Computed values

formula, space group, functional, result
YCrI6, C2, r²SCAN+U+rVV10 shifted to the HSE06 gap, refractive index at long wavelengths 2.27; electronic permittivity 5.15; refractive index at 589 nm 2.74; birefringence at long wavelengths 0.063; birefringence at 589 nm 0.156; onset of direct absorption at 1 per μm 2.13 eV
CdPt3O6, "Cmmm, No. 65", r²SCAN shifted to the HSE06 gap, refractive index at long wavelengths 3.07; electronic permittivity 9.42; refractive index at 589 nm 3.00; birefringence at long wavelengths 0.454; birefringence at 589 nm 0.701; onset of direct absorption at 1 per μm 1.36 eV
K2LiVF6, Fm-3m, r²SCAN+U shifted to the HSE06 gap, refractive index at long wavelengths 1.48; electronic permittivity 2.19; refractive index at 589 nm 1.49; Abbe number 78; onset of direct absorption at 1 per μm 3.70 eV; calculated onset above band gap 0.16 eV
Sr4CoO6, "R-3c, No. 167", r²SCAN+U shifted to the HSE06 gap, refractive index at long wavelengths 2.13; electronic permittivity 4.55; refractive index at 589 nm 2.29; birefringence at long wavelengths 0.017; birefringence at 589 nm 0.019; Abbe number 6.9